r2SCAN gives RhIr2Sn4 in R-3m an electronic density of states N(EF) with SO coupling of 0.38 per eV per atom. r2SCAN gives hexagonal Y10Sn3As3 in P-62m, hexagonal an electronic density of states N(EF) with SO coupling of 0.57 per eV per atom. r2SCAN gives hexagonal Ba3LaIr2O9 in P6_3/mmc, hexagonal an electronic density of states N(EF) with SO coupling of 0.35 per eV per atom. r2SCAN predicts that hexagonal Sc2Pt in P-62m, hexagonal has an electronic density of states N(EF) with SO coupling of 1.04 per eV per atom and a SOC-corrected cohesive energy of 5.38 eV atom⁻¹. r2SCAN predicts that La2Ga6Sn in P-3m1 has an electronic density of states N(EF) with SO coupling of 0.37 per eV per atom. r2SCAN predicts that Cr2RhIr in Pmmm has an electronic density of states N(EF) with SO coupling of 1.16 per eV per atom and a SOC-corrected cohesive energy of 4.85 eV atom⁻¹. r2SCAN gives monoclinic Ta4Nb2In3C3 in C2/c, monoclinic an electronic density of states N(EF) with SO coupling of 0.42 per eV per atom. r2SCAN gives tetragonal ordered Hf0.5Zr0.5PdCuGa in P-4m2, tetragonal an electronic density of states N(EF) with SO coupling of 0.33 per eV per atom. r2SCAN predicts that trigonal CoRhIr in P3m1, trigonal has an electronic density of states N(EF) with SO coupling of 1.16 per eV per atom and a SOC-corrected cohesive energy of 5.40 eV atom⁻¹. r2SCAN gives orthorhombic HfPtZn2 in Cmcm, orthorhombic an electronic density of states N(EF) with SO coupling of 0.27 per eV per atom and a SOC-corrected cohesive energy of 4.20 eV atom⁻¹. r2SCAN gives LaEu2PdPt2Pb3 in Amm2 an electronic density of states N(EF) with SO coupling of 1.01 per eV per atom. r2SCAN predicts that CoIrZn in I4mm has an electronic density of states N(EF) with SO coupling of 0.42 per eV per atom and a SOC-corrected cohesive energy of 4.22 eV atom⁻¹. r2SCAN gives orthorhombic WIrPt in Imm2, orthorhombic an electronic density of states N(EF) with SO coupling of 0.60 per eV per atom and a SOC-corrected cohesive energy of 6.65 eV atom⁻¹. r2SCAN gives trigonal SrAlIrO6 in P312, trigonal an electronic density of states N(EF) with SO coupling of 0.27 per eV per atom. r2SCAN+rVV10 gives triclinic Mg6InBi5 in P-1, triclinic an electronic density of states N(EF) with SO coupling of 0.32 per eV per atom. r2SCAN gives tetragonal CaPt2Sn2 in P4/nmm, tetragonal an electronic density of states N(EF) with SO coupling of 0.41 per eV per atom.